With LDA (VASP, on a learned potential's structure, mesh ang: 32), we obtain for a Σ3(111) grain boundary in Rh with P at interstitial site 1 a segregation energy per defect of -0.11 eV. Calculations on a Σ = 13 (320) boundary in copper modeled in a cell enlarged 2-fold with one atom missing from the expanded site and one from the compressed site with LDA (CP2K, on a learned potential's structure) yield a specific resistance of 0.116 fΩ m². With r2SCAN meta-GGA, we obtain for the boron impurity occupying silicon site 1 in plane 1, surrounded by 4 Si, at an amorphous Ti₀.₅₀Si₀.₅₀ contact on silicon (wide sample 4) a volume added by the dopant of -7.94 Å³, an energy left once the dopant is taken out of 0.034 eV and a volume change left once the dopant is taken out, in size of 0.67 Å³. Calculations on Sn for Si in plane 1 (site 2, with 2 Ti and 2 Si as neighbours) at a contact of amorphous Ti0.50Si0.50 on Si, sample 10 with HSE06 + SOC yield a segregation energy from the bulk of -0.69 eV and a shift of the electron barrier of 0.009 eV.